| crystal | space group | case | method | remark | Einstein frequency along the stiffest axis (all other atoms fixed) [1/cm] | Einstein-oscillator wavenumber ν̃_E for one atom vibrating along its second-stiffest axis in an otherwise rigid lattice [1/cm] | Einstein wavenumber along the softest principal axis (all other atoms fixed) [1/cm] |
|---|---|---|---|---|---|---|---|
| 4H-SiC | P63mc | B on Si's site next to C on Si's site, 4H polytype, charge 0, C1 symmetry, atom: the defect's C, with 4 C as neighbours | r2SCAN meta-GGA | further local modes may be missing | 772 | 688 | 627 |